Computed values

When a Ga atom (in CH4GaO; bonded to O and C, and to 2 O of the surface) of the adsorbed product of the step O-GaMe2* + H2O → O-GaMe(OH)* + CH4 (earlier: GaMe3 binds at O-H and loses Me as CH4) on hydroxyl-terminated beta-Ga2O3 (010) surface carrying 5.8 OH/nm² at terminal sites and 5.8 OH/nm² at bridging sites (surface concentration Γ = 0.73 nm⁻²) is calculated with PBEsol ΔSCF on r²SCAN+rVV10 geometries (remark: its lab check passed, but had no case like this; its calibration, in a metal, may not carry over; the product may have lower forms), the EB(Ga 2p3/2) (adsorbate-free surface E_vac = 0, calibrated to one experimental line) is 1122.76 eV.